Calculated properties

hafnium titanium tin sulfide HfTiSn2S8 (C2/m, monoclinic) / HSEsol (remark: doubtful: it includes the strain energy of another functional's geometry) / energy relative to the composition-weighted average of TiSnS4 and HfSnS4 in their Imma forms: 2.481 meV per atom